Computed values

* GaN (wurtzite), Zn content 8.33% and Si content 8.33% of cation sites, σ = 0, single SQS configuration, Ga$_{40}$Zn$_{4}$Si$_{4}$N$_{48}$: HSE06 (remark: not checked against measurements) basal-plane static dielectric constant at fixed strain 9.52, static dielectric constant parallel to c at constant strain, ε$_{∥}$^S 10.65
* low-density amorphous structure of InGaZnO$_{4}$ at 5.24 grams per cubic centimetre, O atom (neighbours Ga at 1.84 Å (which has 4 O), Zn at 1.89 Å (4 O), In at 2.20 Å (5 O)), defect-free, melt-quenched sample 4, broadened by 1 eV, energy scale aligned to the experimental peak of ZnO: r2SCAN with half a core hole (remark: such values missed their lab check; a learned potential made the glass) oxygen K-edge XAS onset (0.25 Mb cross-section threshold) 531.78 eV, centre of gravity of the oxygen K-edge X-ray absorption spectrum over 528–548 eV 538.70 eV, position of the 1st of 3 absorption peaks at the O K edge 534.8 eV, O K-edge XAS peak position (peak 2 of 3) 537.5 eV, O K-edge XAS peak energy E$_{peak}$ (3rd of 3) 540.7 eV
* Ge:Ga (Fd-3m, [Ga] = 2.0×10²⁰ cm⁻³, 0.463% of Ge sites), periodic charge-neutral doping, pristine r2SCAN lattice constants, SOC not included, using the L-valley conduction band edge: TASK on r2SCAN geometries (remark: not checked against measurements) conduction valley offset ΔE$_{Γ}$ from the band edge (undoped host) -0.077 eV, change with doping in the energy of the zone-centre valley relative to the conduction band edge 0.007 eV, E$_{Δ}$ − E$_{CBM}$ (undoped, valley at k = 0.81 k$_{X}$) 0.439 eV, (E$_{Δ}$ − E$_{c}$)_doped − (E$_{Δ}$ − E$_{c}$)_undoped for the conduction valley at k = 0.81 ΓX -0.005 eV
* Ti$_{7}$Br$_{16}$ (Pnnm, #58): rev-vdW-DF2 (remark: has imaginary modes; open d shells are described poorly without a U) closest Br-Ti contact 2.493 Å, d$_{min}$(Ti-Ti) 2.864 Å
* gas-phase bond fission of FeH$_{2}$(CO)$_{2}$ yielding FeH(CO)$_{2}$ + H: CCSD(T)//ωB97X-D3(BJ) (remark: not checked against measurements; some of this molecule's thresholds have a large triples correction; a ground state's spin is unsure) BDE at 0 K 2.64 eV
* diamond cubic Si (Fd-3m), interstitial F next to interstitial O, charge 0, spin 1/2, about Cs symmetry, nucleus: Si with 4 Si at 2.31 to 2.37 Å and 1 F at 2.49 Å, 2.33 Å from the atom with the most spin: PBEsol on HSE06 geometries (remark: this charge is never the stable one; the isotropic part lacks core polarization) Si-29 contact hyperfine constant -42.9 MHz, axial spin-dipolar term b of the ²⁹Si A-tensor (A∥ = a$_{iso}$ + 2b) -2.07 MHz
* AlN (P6$_{3}$mc, #186), threading screw dislocation (TSD), Burgers vector [0001], line along [0001], core structure: double 6 ring, with bonds between like atoms, dipole array with cores 19 Å apart: r2SCAN (remark: not checked against measurements) E$_{core}$ (r$_{c}$ = b) 3.610 eV/Å, line energy of the dislocation, sum of core energy and elastic strain energy 4.691 eV/Å, prelogarithmic factor Kb²/4π 1.522 eV/Å, excess volume per unit length of dislocation line -0.9 Å³/Å
* SiHI$_{3}$ adsorbed on the Si-terminated TiSi(210) surface (b < c < a): detailed balance with unit sticking on rev-vdW-DF2 (remark: this method missed its lab check on binding energies; an adsorbate has partly split; some starts fell apart, so it may be short-lived) common logarithm of the desorption rate coefficient k$_{des}$ in s⁻¹ at 200 °C -6.7, common logarithm of the desorption rate coefficient k$_{des}$ in s⁻¹ at 300 °C -2.7, common logarithm of the desorption rate coefficient k$_{des}$ in s⁻¹ at 400 °C 0.2
* gas-phase DI channel e⁻ + BCl$_{2}$(OSiH$_{3}$) → 2e⁻ + BCl(OSiH$_{3}$)⁺ + Cl: CCSD(T)//ωB97X-D3(BJ) (remark: not checked against measurements) thermochemical onset at 0 K 11.50 eV
* amorphous 3:1:2 indium-gallium-zinc oxide, O atom (bonded to 3 In and 1 Ga; 3.84 Å from the defect) at interstitial H (charge -1; as a hydroxyl; nearest metals Zn at 2.2 Å, In at 2.4 Å, In at 2.6 Å, In at 2.7 Å and Ga at 3.0 Å): LAK on r2SCAN geometries (remark: such values missed their lab check; a learned potential made the glass; metals trap two of the electrons, and in HSE06 such forms are almost never as stable as charge +1) C_Q (e²qQ/h) of ¹⁷O -4.00 MHz
* yttrium-doped tetragonal ZrO$_{2}$ (space group P42/nmc) with Y on 6.25% of its cation sites and compensating vacancies on 1.56% of its O sites, σ = 0, single SQS configuration, Zr$_{30}$Y$_{2}$O$_{63}$: r2SCAN+rVV10 (remark: this method missed its lab check) energy relative to the polar orthorhombic Pca2_1 phase -2.8 meV per formula unit
* hexagonal La$_{2}$O$_{3}$, Zn$_{\mathrm{La}}$, M$_{tot}$ = 1 μ_B at q = 0, M$_{tot}$ = 0 μ_B at q = -1: HSE06 (remark: the same atoms are lower as another defect; such values missed their lab check) effective phonon frequency ħΩ for charge state 0 in the 0/-1 configuration coordinate diagram 21 meV, Franck–Condon shift d$_{FC}$ in charge state -1, from the geometry of charge state 0 1.16 eV, dimensionless Huang–Rhys coupling constant S for the defect relaxing in charge state -1 from its charge 0 geometry 40, effective phonon frequency ħΩ for charge state -1 in the 0/-1 configuration coordinate diagram 24 meV, luminescence band width at 0 K for capture of an electron by the defect with charge 0 0.47 eV
* NiAl (Pm$\bar{3}$m, #221), [111] tensile deformation with full transverse and shear relaxation: PBEsol (remark: the same calculation in r2SCAN missed its lab check; in r2SCAN an instability sets in before the peak) ideal tensile strength (first maximum of the true stress) 23.4 GPa
* SiO$_{2}$(101) (α-cristobalite, single SiOH: 4.9 nm⁻²), C atom (in CH4Cl2HfN; bonded to 3 H and N) of the adsorbed product of the step O-HfCl3* + MeNH2 → O-HfCl2(NHMe)* + HCl (earlier: HfCl4 binds at O-H and loses Cl as HCl), adsorption density 0.61 nm⁻²: HSE06 ΔSCF on r2SCAN+rVV10 geometries (remark: not checked against measurements; the product may have lower forms) core-level C 1s binding-energy shift (relative to C bonded to 3 H and N in gaseous MeNH2) -0.50 eV
* uncovered (0001) face of ruthenium, surface Ru atom (bonded to H and 9 Ru, and to 2 C of the adsorbate; 0.1 Å above the adsorbate-free surface's top heavy atom) beside intact adsorbed acetylacetone (enol), adsorption density 0.99 nm⁻²: RPBE ΔSCF on r2SCAN+rVV10 geometries (remark: its lab check passed, but had no case like this) BE(Ru 3d5/2) relative to the Fermi edge with single-line experimental calibration 279.71 eV, Ru 3d5/2 binding energy shift relative to the substrate peak -0.28 eV
* reaction H2* → 2 H* on Si-terminated C54-TiSi2(111) precovered with 8.8 Si per nm², 1.36 nm² of surface per periodic cell: rev-vdW-DF2 (remark: DFT didn't follow the whole path) H–H separation in the transition state of the bond undergoing scission 0.79 Å, imaginary frequency of the transition state (magnitude, rigid slab) 454 cm-1, Bader charge on the adsorbate in the transition state (net) -0.09 e, ZPE(TS) − ZPE(reactant state) 0.04 eV
* elementary step CH$_{3}$NH* → CH$_{3}$N* + H* at the Al/Rh-terminated (110) surface of RhAl: RPBE//rev-vdW-DF2 activation barrier relative to the adsorbed reactant 0.91 eV
* gaseous Co(SiCl3)(CO)4: PBE0-D3(BJ) central-atom-to-ligand Co-Si distance 2.268 Å, central-atom-to-ligand Co-C distance 1.779 Å, IAO atomic charge at the Co centre 0.57 e, net atomic charge of the central cobalt atom by Bader partitioning 0.34 e
* undoped tetragonal Hf$_{0.5}$Zr$_{0.5}$O$_{2}$ (P42/nmc) with charge-uncompensated vacancies on 1.56% of O sites, +2% biaxial strain relative to the polar phase's (111) plane, lowest-energy orientation for this phase, one Hf$_{16}$Zr$_{16}$O$_{63}$ SQS cell: r2SCAN+rVV10 (remark: this method missed its lab check; the tetragonal cell is distorted, and is tetragonal only on average) one third of the trace of the static dielectric tensor at fixed strain 39.4, static κ normal to the film at fixed strain, fourfold axis about 55° off the film normal 30.1, smallest eigenvalue of the static ε$_{r}$ tensor at zero strain change 17.6, middle principal static relative permittivity at fixed strain 38.6, largest principal static ε$_{r}$ at constant strain 62.0
* clean m-HfO$_{2}$($\bar{1}$11) surface with an adsorbed Al_2 cluster, energetically preferred flat adsorption geometry: r2SCAN+rVV10 shortest Al-Al distance in the cluster 2.45 Å, nearest-neighbour distance to surface O 1.76 Å, total Bader charge of the cluster 1.20 e, net Hirshfeld spin moment of the cluster 0.0 μB, binding energy of the cluster to the surface, relative to the free cluster in the same frozen geometry (positive if bound) 3.38 eV
* molybdenite (MoS$_{2}$) (P6$_{3}$/mmc, #194), C$_{\mathrm{i}}$: G0W0@r2SCAN + r2SCAN+rVV10 relaxation energies (remark: a lower state may be missing; not converged with the cell's size; not checked against measurements) (-/0) charge transition level above the VBM 0.69 eV, (2-/-) charge transition level above the VBM 1.20 eV
* elementary step Ti(NH$_{2}$)F$_{2}$* → Ti(NH)F$_{2}$* + H* at the N/Ti-terminated (100) surface of TiN: optB88-vdW//rev-vdW-DF2 (remark: this method puts whole depositions too far uphill) ΔE$_{rxn}$ (species adsorbed separately) 0.39 eV
* polar orthorhombic HfO$_{2}$ (space group 29) with cation-site Mg at 3.12% and compensating O vacancies on 1.56% of the O sublattice, (001) film, ε$_{xx}$ = ε$_{yy}$ = +3%, single SQS cell (Hf$_{31}$MgO$_{63}$), lowest unconstrained switching pathway found, 32 f.u. switched: HSE06 on r2SCAN+rVV10 geometries (remark: not checked against measurements; the path passes a structure below both polar states; its saddle is one of uniform reversal) polarization reversal barrier 7.7 meV per formula unit
* YSi (Cmcm, #63), Si$_{\mathrm{i}}$: PBEsol + transition-state theory with r2SCAN vibrations (remark: the same calculation in r2SCAN missed its lab check on diffusion in compounds; a lower path may exist) lg D of the migrating defect in the [001] direction (c axis), D in cm² s⁻¹, 300 °C -9.7
* a free-standing (101) film of 6 cation layers cut from tetragonal (P42/nmc) Hf0.5Zr0.5O2, indexed on a 3.6 × 3.6 × 5.2 Å cell, Hf and Zr in alternate planes, bare, doped with 2 Y for Hf and 1 O vacancy per 45 Å² cell, dopants in the outermost cation layer: PBEsol on r2SCAN+rVV10 geometries (remark: not checked against measurements; the doped film is only metastable) dopant formation energy with bixbyite Y$_{2}$O$_{3}$ as source and monoclinic HfO$_{2}$ as sink -0.780 eV per Y, doping-induced change in the vacuum level difference (dopant-side surface minus opposite surface) -0.15 eV
* single adsorbed molybdenum atom on a pseudomorphic molybdenum double layer supported on Ta(110): PBEsol (remark: the same calculation in r2SCAN+rVV10 missed its lab check on metal adatoms; the added element's arrangement is assumed) energy of adsorption from the free atom (negative for stable adsorption) -5.725 eV
* amorphous In-Ga-Zn oxide (In:Ga:Zn = 3:2:1), Ga atom (bonded to 4 O; 3.90 Å from the defect) at an O vacancy holding one H (charge -1; as H on metal; the missing O was bonded to 2 In and 2 Ga; nearest metals In at 2.0 Å, In at 2.3 Å, Ga at 2.3 Å, Ga at 2.3 Å and In at 2.9 Å): r2SCAN (remark: not checked against measurements; a learned potential made the glass; it may ionize in a larger cell; metals trap two of the electrons, and in HSE06 such forms are almost never as stable as charge +1; without the cell's charged background, about 0.2 eV higher per unit of positive charge; with the core hole its sign may differ) initial-state contribution to the Ga 1s binding energy shift from the average over Ga atoms in the defect-free film 0.54 eV, Ga 1s binding energy shift in the initial-state approximation, relative to the same atom without the defect 0.25 eV
* gas-phase dissociative ionization e⁻ + Rh(Me-amd)(C2H4)2 → Rh(Me-amd)(C2H4) + C2H4⁺ + 2 e⁻, Me-amd: N,N'-dimethylacetamidinato: r2SCAN-D4//ωB97X-D3(BJ) (remark: not checked against measurements) thermochemical onset at 0 K 11.95 eV
* beta-Si$_{3}$N$_{4}$, Mg$_{\mathrm{Si}}$-Va$_{\mathrm{N}}$, charge 0, spin 1/2, on the N site with 3 Si at a mean 1.73 Å, about Cs symmetry, nucleus: Si with 3 N at 1.69 Å, 3.42 Å from the atom with the most spin: DD-PBE0 on HSE06 geometries (remark: this charge is never the stable one) Voronoi spin population of the atom 0.244 electrons
* gas-phase dissociative electron attachment e⁻ + Pd(allyl)F → PdF + allyl⁻: PBE0-D3(BJ)//ωB97X-D3(BJ) (remark: not checked against measurements) thermochemical onset at 0 K 2.31 eV
* N replacing O in the TiN(001)/m-HfO$_{2}$(010)/TiN(001) stack with 3.7 additional O per square nanometre, at interface 1, 2.1 Å away from the last atomic plane of the electrode, bonded to 2×Hf and 1×Ti, 9.4×10¹³ cm⁻²: LAK (remark: one site in one model; not checked against measurements) defect formation energy, E$_{F}$ set by the metal electrode, μ from the total energies of the N$_{2}$ and O$_{2}$ molecules 3.38 eV
* TiAl$_{3}$ (I4/mmm, #139), Ir$_{\mathrm{Al}}$, most stable of the symmetry-inequivalent sites, chemical-potential limits from the pure elements or the onset of spontaneous vacancies, other compounds neglected: RPBE on r2SCAN geometries (remark: not checked against measurements) Ir impurity formation energy in the Ti-rich limit, referenced to bulk Ir -0.93 eV, Ir impurity formation energy in the Al-rich limit, referenced to bulk Ir -0.41 eV